Simulation summary

r2SCAN+rVV10 on r2SCAN geometries run on Si(110), with one H on each top Si atom, then modified (added H: 6.4 per nm²), recoil ejection of SiH3 from the surface, kick along the outward normal to the group SiH3 as a whole, which has 1 Si-Si bond to the surface and whose Si lies 1.36 Å below the highest atom, 1.25 nm² cell at 0 K (remark: the same calculation in r2SCAN missed its lab check on differences between elements' cohesive energies) finished: frozen-atom removal energy (to take neutral SiH3 far away with every atom frozen) = 3.21 eV
harmonic transition-state theory on r2SCAN+rVV10//rev-vdW-DF2 run on H2O2* → 2 OH* step on Ir(111) bearing an adlayer of 2.9 CH2CHCH2/nm², cell cross-section 1.03 nm^2 (remark: the same calculation in rev-vdW-DF2 missed its lab check on clean surfaces' barriers) finished: log10 of the forward rate constant in s⁻¹ (200 °C) = 12.2, log10 of the forward rate constant in s⁻¹ (300 °C) = 12.2, log10 of the forward rate constant in s⁻¹ (400 °C) = 12.3, log10 of the backward rate constant in s⁻¹ (300 °C, per site at unit coverages) = -12.5
r2SCAN meta-GGA run on amorphous phase of In-Ga-Zn-O with 3:2:1 cation stoichiometry, O atom (bonded to 2 In and 1 Zn; to 2 In and 2 Zn without the defect; 2.70 Å from the defect) at an O vacancy (charge 0; the missing O was bonded to 1 In, 1 Ga and 2 Zn; nearest metals Ga at 1.7 Å, Zn at 2.0 Å, In at 2.4 Å, Zn at 2.5 Å and Ga at 3.2 Å) (remark: such values missed their lab check; a learned potential made the glass) finished: quadrupole coupling C_Q of ¹⁷O = 5.07 MHz, field-gradient asymmetry η = 0.31
rev-vdW-DF2 run on bilayer of H-WSeTe (Te-W-Se from the bottom) on H-WSeTe (Se-W-Te from the bottom) in AbA AbA stacking, stacking listed bottom to top, anions in uppercase (remark: not checked against measurements; sensitive to the choice of valence shells) finished: energy relative to AbA BcB stacking = 74.72 meV per unit cell, interlayer spacing between the facing atomic planes = 4.182 Å
r2SCAN meta-GGA run on gallium vacancy in the vicinity of the interface between a pseudomorphic Al0.25Ga0.75N layer and GaN(0001), depth 4.2 Å in Al0.25Ga0.75N from interface 1, GaN Ga-face (0001) contacting Al0.25Ga0.75N, bonded to 4 N (remark: one site in one model; the same calculation in HSE06 missed its lab check) finished: transition level above valence band of GaN (0/-1) = 0.94 eV, transition level above valence band of GaN (-1/-2) = 1.31 eV, transition level above valence band of GaN (-2/-3) = 1.69 eV
transition-state theory on r2SCAN+rVV10 with RPBE's prefactor run on a single Ni adatom at a close-packed step of Ni(100) (remark: this method missed its lab check on barriers) finished: rate per path of hopping along the step's foot (25 °C) = 9100 s⁻¹, rate per path of hopping along the step's foot (100 °C) = 510000 s⁻¹, rate per path of hopping along the step's foot (250 °C) = 5e+07 s⁻¹, rate per path of hopping along the step's foot (400 °C) = 6.3e+08 s⁻¹
optB88-vdW//rev-vdW-DF2 run on dissociation of adsorbed Al(CH3CH(CH2)CH3)(cyclopentadienyl) into adsorbed Al(CH3CH(CH2)CH3) and adsorbed cyclopentadienyl on the Al-terminated (10-11) surface of Ni2Al3 (remark: the same calculation in rev-vdW-DF2 missed its lab check; no saddle, as the path falls straight to the products) finished: energy of the proposed path's top above the adsorbed reactant = 0.20 eV
optB86b-vdW on r2SCAN geometries run on TiRu (Pm-3m, no. 221), vacancy-assisted Sn migration, Ti-site substitutional–vacancy pair, vacancy also on the Ti site (remark: not checked against measurements; an upper bound; activation energies built on it missed their lab check) finished: migration barrier (in all three dimensions) = 2.60 eV, top of the highest hop in which the guest moves (above the lowest guest-vacancy pair) = 2.47 eV
PBE0-D3(BJ)//ωB97X-D3(BJ) run on the reactant complex of the gas-phase protolysis MoO(OH)3Cl + H2O → MoO(OH)4 + HCl, singlet (remark: not checked against measurements) finished: enthalpy at 298 K relative to the separated reactants = -43.8 kJ/mol
ωB97M-V//r2SCAN+rVV10 run on fluorinated MgO(111), with 13.1 F per nm², reaction Mg* + F* + SiCl4(g) → MgCl* + SiFCl3(g) at a top Mg atom (originally bonded to 3 O and 3 F), 1.22 nm² cell (remark: not checked against measurements) finished: reaction energy of the ligand's uptake = 0.14 eV
HSE06 hybrid DFT run on rutile stannic oxide (P42/mnm, no. 136), Zn(Sn)–N(O), lowest formation energy configuration for each q (remark: not checked against measurements) finished: change in formation energy at a hydrostatic volume change of -1.5% (charge +3, Fermi level at the valence band top) = 157 meV, change in formation energy at a hydrostatic volume change of +1.5% (charge +3, Fermi level at the valence band top) = -179 meV, change in formation energy at -2% biaxial strain in the (001) plane (charge +3, Fermi level at the valence band top) = 216 meV, change in formation energy at +2% biaxial strain in the (001) plane (charge +3, Fermi level at the valence band top) = -389 meV, change in formation energy at -1% strain under uniaxial stress along [100] in the most favourable orientation (charge +3, Fermi level at the valence band top) = 2 meV, change in formation energy at +1% strain under uniaxial stress along [100] in the most favourable orientation (charge +3, Fermi level at the valence band top) = -59 meV
harmonic transition-state theory on rev-vdW-DF2 run on reaction Ru(acac)2(CO)2* → Ru(acac)2(CO)* + CO* on Ru(10-15) precovered with 5.9 NH per nm², 1.69 nm² cell, acac: acetylacetonate (remark: this method missed its lab check on clean surfaces' barriers; the layer rearranges into a higher form than its reference, and a lower one may exist; the search may have missed a lower arrangement of the layer; the barrier may be far too high, as the top wasn't joined to the reactant; no saddle, as the path falls straight to the products; may be too fast, as any rise to the separated fragments isn't counted) finished: log10 of the forward rate constant in s⁻¹ (200 °C) = 7.6, log10 of the forward rate constant in s⁻¹ (300 °C) = 8.2, log10 of the forward rate constant in s⁻¹ (400 °C) = 8.7, log10 of the reaction probability per collision from the gas (300 °C, if the layer doesn't block it) = 0.0